Calculated properties

crystal & space group & method & remark & result \\
\hline
CdSnVF$_6$ & P$\bar{3}$1c, trigonal & r2SCAN+U shifted to the HSE06 gap & - & refractive index at long wavelengths 1.70; electronic permittivity 2.88; refractive index at 589 nm 1.75; birefringence at long wavelengths 0.018; birefringence at 589 nm 0.027; onset of direct absorption at 1 per μm 2.55 eV \\
La$_8$Ga$_2$Ge & C2/m, monoclinic & r2SCAN & - & mean Bader basin volume (La) 29.6 Å³; mean Bader basin volume (Ga) 33.8 Å³; mean Bader basin volume (Ge) 33.8 Å³ \\
La$_3$Pt$_4$Sn$_4$ & Immm, orthorhombic & r2SCAN & - & states at the Fermi level 0.56 per eV per atom \\
Ti$_2$WSn & P4/mmm, tetragonal & r2SCAN & - & absorption of a small sphere in water (400 to 700 nm) 11 μm²/μm³; absorption of a small sphere in water (700 to 1350 nm) 3.7 μm²/μm³ \\
Sr$_2$MgZn$_4$Si$_3$ & P$\bar{4}$m2, tetragonal & r2SCAN & - & unscreened plasma energy of free electrons 3.67 eV; least unscreened plasma energy over polarisations 1.45 eV; lowest plasmon 13.02 eV; sunlight absorbed by an opaque piece 49 %; daylight through a 10 nm film 21 %; width of hyperbolic range 0.55 eV \\
Sc$_6$IrGa$_2$ & Immm, orthorhombic & r2SCAN & - & resistivity times mean free path along worst axis 102 ×10⁻¹⁶ Ω m²; spin polarisation of current -10 % \\
CrVO4-type titanium(III) phosphate & - & r2SCAN+U & - & elastic constant (C44) 95.3 GPa; elastic constant (C55) 89.4 GPa; elastic constant (C66) 60.8 GPa \\
Ti2CuAl & P4/mmm & r2SCAN & With all its spins parallel, the crystal lies 3.8 meV per spin above this order in r2SCAN, which is far more than in the model. So its spins don't follow the model, and none of these values can be relied on & mean spins with what they induce (Ti) 0.74 μB \\
Y$_2$Co$_4$Ge$_3$P & P4mm, tetragonal & r2SCAN & - & states at the Fermi level per eV per atom of its element (Y 4d) 0.44; states at the Fermi level per eV per atom of its element (Co 3d) 0.64; states at the Fermi level per eV per atom of its element (Ge 4s) 0.022; states at the Fermi level per eV per atom of its element (Ge 4p) 0.19; states at the Fermi level per eV per atom of its element (P 3p) 0.15 \\
La$_2$ScMg$_3$ & P4/mmm, tetragonal & r2SCAN & - & nearest neighbours (Sc–Mg) 3.12 Å; nearest neighbours (La–Mg) 3.47 Å \\
LiSc(CO3)2 & R-3 & r2SCAN shifted to the HSE06 gap & - & refractive index at 589 nm (across c) 1.81; refractive index at 589 nm (along c) 1.60 \\
Mg$_3$Ru$_3$Ge$_2$Si & P$\bar{6}$2m, hexagonal & r2SCAN & - & quadrupole coupling size (Ru) 57.7 MHz; highest NQR line (Ru) 17.3 MHz; field gradient Vzz (Ge) 17.7 ×10²¹ V/m²; field gradient's asymmetry (Ge) 0.00; quadrupole coupling size (Ge) 84.1 MHz; highest NQR line (Ge) 14.0 MHz \\
Mg3CrBr8 & C2/m & r2SCAN+U+rVV10 & - & energy above hull 10 meV/atom; density 3.99 g/cm³ \\
KPdPS$_4$ & P4$_2$/mnm, tetragonal & r2SCAN+rVV10 & - & electrons per atom (filled shells, K 3p) 6.0; band centre from the valence band top (filled shells, K 3p) -13.04 eV; electrons per atom (filled shells, Pd 4d) 8.9; band centre from the valence band top (filled shells, Pd 4d) -2.01 eV; electrons per atom (filled shells, P 3p) 2.8; electrons per atom (filled shells, S 3p) 4.6 \\
Ba$_6$Ca$_5$ & Immm, orthorhombic & r2SCAN & - & energy of formation 0.06 eV/atom \\
Sc$_4$GeSeS$_2$ & P2/m, monoclinic & r2SCAN & - & absorption of a small sphere in water (400 to 700 nm) 20 μm²/μm³; absorption of a small sphere in water (700 to 1350 nm) 14 μm²/μm³ \\
Cs$_2$KCrBr$_6$ & Fm$\bar{3}$m, cubic & r2SCAN+U+rVV10 & - & net moment 0.00 μB/atom \\
Ca$_2$MnN$_2$ & C2/m, monoclinic & r2SCAN & - & calculated band gap 0.47 eV \\
Ba$_4$LaMg$_5$ & P4/mmm, tetragonal & r2SCAN & - & electrons per atom (filled shells, Ba 5p) 6.0; band centre from the Fermi level (filled shells, Ba 5p) -14.21 eV; electrons per atom (filled shells, La 5d) 2.9; band centre from the Fermi level (filled shells, La 5d) -1.02 eV; electrons per atom (filled shells, La 4f) 0.1; band centre from the Fermi level (filled shells, La 4f) -0.49 eV \\
GdYO$_2$S & P3m1, trigonal & r2SCAN & - & electron mass (in the ab plane) 0.87 m_e; electron mass (along c) 1.1 m_e \\
Cs$_2$LiRhI$_6$ & P$\bar{3}$m1, trigonal & r2SCAN+rVV10 & - & nearest neighbours (Rh–I) 2.71 Å; nearest neighbours (Li–I) 2.90 Å; nearest neighbours (Cs–I) 3.99 Å \\
Hf$_2$TiZn & P4/mmm, tetragonal & r2SCAN & - & quadrupole coupling size (Ti) 17.6 MHz; highest NQR line (Ti) 3.78 MHz; field gradient Vzz (Zn) -1.64 ×10²¹ V/m²; field gradient's asymmetry (Zn) 0.00; quadrupole coupling size (Zn) 4.85 MHz; highest NQR line (Zn) 1.46 MHz \\
Y6AuTe2 & Pnma, no. 62 & r2SCAN+rVV10 & - & net moment 0.07 μB/atom \\
Eu$_2$PtSi$_3$ & P6/mmm, hexagonal & r2SCAN & - & nearest neighbours (Si–Si) 2.36 Å; nearest neighbours (Pt–Si) 2.39 Å; nearest neighbours (Eu–Si) 3.22 Å; nearest neighbours (Eu–Pt) 3.23 Å \\